Computed values

With PBEsol on HSE06 geometries, we obtain for the complex formed by Li replacing Mg and a H interstitial in magnesia [Fm-3m, no. 225] (charge -1, spin 1/2, about C3v symmetry, nucleus: Mg with 1 H at 1.97 Å and 6 O at 2.10 to 2.14 Å, 1.97 Å from the atom with the most spin, mean of 3 alike) (remark: this charge is never the stable one) a ²⁵Mg quadrupolar coupling constant C<sub>Q</sub> of 0.93 MHz and a net spin within the atom's Voronoi cell of 0.002 electrons.